monoclinic As₅Bi₂SbTe₆ [Pm, no. 6] by DFT (PBEsol) => enthalpy of mixing ΔH_mix from the Pm end members Bi₃As₅Te₆ and Sb₃As₅Te₆ -1.696 meV per atom